{"formula": "Bi3B4Br5", "sg": "P1", "case": "(110) surface", "xc": "r2SCAN+rVV10", "surface energy [J/m²]": 0.2}
{"formula": "Cs2BiGaGeSe3", "sg": "P-1", "xc": "PBEsol", "formation energy [eV per atom]": -0.7}
{"formula": "MnGe₁₆MoSi₆O₄₈", "sg": "P1", "xc": "r2SCAN", "shear modulus [GPa]": 25, "Young's modulus [GPa]": 61}
{"formula": "Li4Sr4Ga3AlN8", "sg": "P-1", "xc": "r2SCAN", "volume [Å³ per atom]": 13}
{"formula": "K3Na3Be4Zn2P6", "sg": "C2/m", "case": "(001) surface", "xc": "r2SCAN", "surface energy [J/m²]": 0.6}
{"formula": "NiPt(111) surface", "sg": "Fd3̄m", "xc": "r2SCAN", "surface energy [J/m²]": 1.8}
{"formula": "RbHTe₂O₆F₂(011) surface", "sg": "P1", "xc": "r2SCAN+rVV10", "surface energy [J/m²]": 0.2}
{"formula": "Fe₃CuAl₄(120) surface", "sg": "P1", "xc": "RPBE", "adsorption energy of H by RPBE [eV]": -0.37, "adsorption energy of N by RPBE [eV]": -0.72, "adsorption energy of H less that of N by RPBE [eV]": 0.35}
{"formula": "RbBa₂AgHg₂Se₂S₂F₂(010) surface", "sg": "C2/m", "xc": "r2SCAN", "surface energy [J/m²]": 0.3}
{"formula": "Ta4PtZn2", "sg": "P6222", "case": "neutral Zn vacancy, Zn-rich", "xc": "r2SCAN", "formation energy [eV]": 2.4}
{"formula": "GaGeO3", "sg": "P-31m", "xc": "r2SCAN", "bulk modulus [GPa]": 137}
{"formula": "TlIn₂O₃(OH)₃(010) surface", "sg": "Pmn2₁", "xc": "r2SCAN+rVV10", "semilocal ionisation energy [eV]": 7.32, "semilocal electron affinity [eV]": 5.62}
{"formula": "Cs2Cu2TiGeO6", "sg": "Cm", "xc": "HSE06", "calculated band gap [eV]": 3.5}
{"formula": "garnet-type Ca₃Zn₃Te₂O₁₂", "xc": "HSE06", "formation energy [eV per atom]": -2.0}
{"formula": "BaRuO₄", "sg": "I4₁/amd", "xc": "r2SCAN", "mean surface energy of the equilibrium shape [J/m²]": 0.33, "share of the equilibrium shape on its main form of face [%]": 67, "flatness of the equilibrium shape": 1, "elongation of the equilibrium shape": 1.78, "sphericity of the equilibrium shape": 0.84, "formation energy of a 5 nm particle [eV per atom]": -1.722}
{"formula": "FeN(110) surface", "sg": "F4̄3m", "xc": "r2SCAN", "ionization potential [eV]": 4.4}